{"compound": "Si", "system": "zinc–arsenic defect pair (Zn_Si–As_Si), charge 0, spin 1/2, about Cs symmetry, nucleus: Si with 4 Si at 2.35 to 2.36 Å, 3.81 Å from the atom with the most spin, mean of 2 alike, the higher in isotropic coupling's size of 2 such", "method": "DD-PBE0 on HSE06 geometries", "remark": "the isotropic part lacks core polarization", "isotropic part of the ²⁹Si hyperfine tensor [MHz]": -5.48, "A_dip(²⁹Si) (A∥ = A_iso + 2A_dip) [MHz]": -2.65}